DFT results

| compound | symmetry | functional | remark | result | experimental value |
|---|---|---|---|---|---|
| Al₆P₃As₂Sb | P-4m2, tetragonal | GGA-PBEsol | doubtful | mean clamped-ion dielectric constant 9.387; lattice thermal conductivity at room temperature, averaged over x, y and z 27.84 W/m-K; κ_ph(300 K) perpendicular to the c axis 33.04 W/m-K; lattice thermal conductivity κ_L along c at room temperature 17.44 W/m-K; mean phonon thermal conductivity κ_ph at room temperature, excluding phonon-isotope scattering 28.05 W/m-K; directionally averaged long-wavelength refractive index 3.064 | - |
| NaLiLaYTe4 | P2/m | r²SCAN | - | mean clamped-ion dielectric constant 6.807; directionally averaged long-wavelength refractive index 2.609 | - |
| beryllium telluride (BeTe) | F-43m, cubic | r²SCAN | - | mean clamped-ion dielectric constant 6.882; directionally averaged long-wavelength refractive index 2.623; linear birefringence (e-ray index minus o-ray index) 0.000 | electronic permittivity = 7 (zinc blende, 298 K, infrared reflection), refractive index = 2.65 (at 589 nm) |
| Ba₅SrS₂Se₄ | C2/m, monoclinic | GGA-PBEsol | - | mean clamped-ion dielectric constant 5.323; directionally averaged long-wavelength refractive index 2.307 | - |
| LiYPdSn | F-43m | GGA-PBEsol | doubtful | mean clamped-ion dielectric constant 21.07; lattice thermal conductivity at room temperature, averaged over x, y and z 5.402 W/m-K; mean phonon thermal conductivity κ_ph at room temperature, excluding phonon-isotope scattering 5.706 W/m-K; directionally averaged long-wavelength refractive index 4.591 | - |
| SrPb₂S₃ | P-3m1, trigonal | GGA-PBEsol | doubtful | mean clamped-ion dielectric constant 9.428; lattice thermal conductivity at room temperature, averaged over x, y and z 1.626 W/m-K; κ_ph(300 K) perpendicular to the c axis 1.672 W/m-K; lattice thermal conductivity κ_L along c at room temperature 1.533 W/m-K; mean phonon thermal conductivity κ_ph at room temperature, excluding phonon-isotope scattering 1.627 W/m-K; directionally averaged long-wavelength refractive index 3.071 | - |
| MgPtO3 | R3c | r2SCAN+D3(BJ) | - | mean clamped-ion dielectric constant 8.058; directionally averaged long-wavelength refractive index 2.839 | - |
| AlGa₂SbO₇ | Cm, monoclinic | r2SCAN+D3(BJ) | - | mean clamped-ion dielectric constant 3.634; directionally averaged long-wavelength refractive index 1.906 | - |